CaH2O2, sheet, +1.5% biaxial strain in its plane by MACE-MPA-0 (machine-learned potential) → lowest zone-center optical phonon frequency (negative if imaginary) 246.2 cm⁻¹
O3 Pb1 Zr1 (P4mm, No. 99), in the PbTiO3 lattice by rev-vdW-DF2 → lowest zone-center optical phonon frequency (negative if imaginary) 67.10 cm⁻¹
CuBr-IV by PBE+D3(BJ) → lowest zone-center optical phonon frequency (negative if imaginary) 60.28 cm⁻¹
Al2 Ba1 O6 Zr1 (R32, No. 155), pressure: 6 GPa by DFT-PBEsol → lowest zone-center optical phonon frequency (negative if imaginary) -237.4 cm⁻¹
α-cristobalite GeO2 (P41212), -1.2% biaxial strain in the (001) plane by PET-OMat-S (machine-learned potential) → lowest zone-center optical phonon frequency (negative if imaginary) 52.66 cm⁻¹
Co1 Li1 O1 Se1 (R3m, No. 160), pressure: 6 GPa by DFT-PBEsol → lowest zone-center optical phonon frequency (negative if imaginary) 204.2 cm⁻¹
Al2 O3 (R3m, No. 160) by rigid-ion Morse (force field) → lowest zone-center optical phonon frequency (negative if imaginary) 200.0 cm⁻¹
Rh2 Si2 Th1 (I4/mmm, No. 139), +1.2% (100) biaxial strain by DFT (r2SCAN) → lowest zone-center optical phonon frequency (negative if imaginary) 109.8 cm⁻¹
Mg1 O2 Zn1 (P3m1, No. 156) by DFT (LDA) → lowest zone-center optical phonon frequency (negative if imaginary) 134.5 cm⁻¹, average electronic part of the relative permittivity 3.711
Ba1 O3 Sr2 (P-3m1, No. 164), uniaxially strained by -3% along [0001] by rigid-ion Morse (force field) → lowest zone-center optical phonon frequency (negative if imaginary) 92.49 cm⁻¹
N2 Sn1 Zn1 (R-3m, No. 166), in the ZnGeN2 lattice by PET-OMAD-S+D3(BJ) (machine-learned potential) → lowest zone-center optical phonon frequency (negative if imaginary) 170.4 cm⁻¹
Ba2 O9 Sr1 Ti3 (Pmm2, No. 25), uniaxially strained by +2% along [010] by rigid-ion Morse (force field) (remark: doubtful) → lowest zone-center optical phonon frequency (negative if imaginary) 100.1 cm⁻¹
Mg1 Na2 Sn1 (P63/mmc, No. 194), uniaxially strained by -1% along [0001] by DFT-PBEsol → lowest zone-center optical phonon frequency (negative if imaginary) 47.99 cm⁻¹
Al1 Cu1 Nb1 Ru1 (Pmmm, No. 47) by MACE-MPA-0 (machine-learned potential) (remark: doubtful: it relaxed to a cell whose proportions differ from the given one's by over 8%) → lowest zone-center optical phonon frequency (negative if imaginary) 93.81 cm⁻¹
TiNbO4 (P21) by MACE-MPA-0 (machine-learned potential) → lowest zone-center optical phonon frequency (negative if imaginary) 97.62 cm⁻¹
Hf1 S2 Se2 Zr1 (P-3m1, No. 164) by PET-OMAD-S+D3(BJ) (machine-learned potential) → lowest zone-center optical phonon frequency (negative if imaginary) 35.27 cm⁻¹
O3 Ti1 Zn1 (Imma, No. 74) by rigid-ion Morse (force field) → lowest zone-center optical phonon frequency (negative if imaginary) -65.31 cm⁻¹
Al1 Ga1 N3 Sc1 (Imm2, No. 44) by DFT-PBE (remark: doubtful) → lowest zone-center optical phonon frequency (negative if imaginary) 120.9 cm⁻¹
Hf1 O4 Si1 (I41/amd, No. 141), shear strain of +1.12% between the [100] and [001] directions by DFT (r2SCAN) → lowest zone-center optical phonon frequency (negative if imaginary) 144.6 cm⁻¹
Cd4 K1 P3 (R-3m, No. 166), +3% (0001) biaxial strain by DFT-PBEsol → lowest zone-center optical phonon frequency (negative if imaginary) 37.68 cm⁻¹
H1 In1 O2 (Pnnm, No. 58), in the HGaO2 lattice by DFT (r2SCAN) → lowest zone-center optical phonon frequency (negative if imaginary) 33.59 cm⁻¹, average electronic part of the relative permittivity 3.603, n_∞ (orientational average) 1.898
O8 Re1 Sb2 Ta1 (I-4, No. 82) by SevenNet-l3i5 (machine-learned potential) → lowest zone-center optical phonon frequency (negative if imaginary) -101.0 cm⁻¹
cubic perovskite PbTiO3 by DFT-PBE → lowest zone-center optical phonon frequency (negative if imaginary) -179.1 cm⁻¹, average electronic part of the relative permittivity 8.366 [observed: PbTiO3 (P4mm): electronic permittivity = 6.25]
YAgTe2 (P-421m), +2% uniaxial strain along [110] by DFT-PBEsol → lowest zone-center optical phonon frequency (negative if imaginary) 41.04 cm⁻¹
Hf1 Se4 Zr1 (I-4m2, No. 119), pressure: 4.5 GPa by DFT-PBEsol → lowest zone-center optical phonon frequency (negative if imaginary) 55.11 cm⁻¹
erniggliite (Tl2As2SnS6) by DFT-PBE → lowest zone-center optical phonon frequency (negative if imaginary) 32.26 cm⁻¹
BaPbZr2O6 (Pmm2) by SevenNet-l3i5 (machine-learned potential) → lowest zone-center optical phonon frequency (negative if imaginary) 47.95 cm⁻¹
Cu1 Sc1 Se4 Zn2 (I-42m, No. 121), in the CuZn2AlSe4 lattice by DFT-PBE → lowest zone-center optical phonon frequency (negative if imaginary) 53.24 cm⁻¹
HfTiN2 (P4/mmm), +1.5% biaxial strain in the (001) plane by DFT-PBEsol → lowest zone-center optical phonon frequency (negative if imaginary) 200.2 cm⁻¹
O4 Ti1 Zr1 (Cmmm, No. 65), uniaxially strained by -1.5% along [001] by DFT-PBE → lowest zone-center optical phonon frequency (negative if imaginary) -183.4 cm⁻¹
wurtzite InP (P63mc, No. 186) by PET-OMat-S (machine-learned potential) → lowest zone-center optical phonon frequency (negative if imaginary) 52.97 cm⁻¹
LiZr2NiIn (Cmmm) by MACE-MPA-0 (machine-learned potential) → lowest zone-center optical phonon frequency (negative if imaginary) 66.33 cm⁻¹